DFT results

Ba2HOI in P3m1; r²SCAN+rVV10; density 4.95 g/cm³; energy above competing phases 68 meV/atom; cohesive energy 4.21 eV/atom
erbium monosilicide in Cmcm; r²SCAN; density 7.79 g/cm³; energy above competing phases -69 meV/atom; states at Fermi level 0.45 per eV per atom; vs expt.: density = 7.852 g/cm³ (TlI type, X-ray)